First-principles data

Formula	Space group	Case	Theory	Remark	Result
cubic Ag	Fm$\bar{3}$m, cubic	freestanding nanowire (growth direction [110], diameter 2.04 nm), 55 atoms per repeat	DFT (r2SCAN)	-	density of states at the Fermi level 0.270 states/(eV atom)
initially bare Ni(100), after adsorbing 8.3 S per nm²	-	removal of one surface atom as Ni(g), 0.96 nm² cell	RPBE//r2SCAN+rVV10	not checked against measurements; an upper bound; its electronic state is in doubt	removal energy (at the easiest site found, with any ligands taken from the surface) 5.20 eV